First-principles data

HSE06 run on Ga2Al3Sb5 in R3m, #160 finished: computed band gap = 1.41 eV
PW91 run on La5YO9 in P3m1, +2.4% biaxial strain in the (0001) plane, other dimensions held finished: computed band gap = 3.67 eV